{"formula": "Na3NiO3", "sg": "P-1", "xc": "r2SCAN+U", "ΔEf [eV per atom]": -1.37}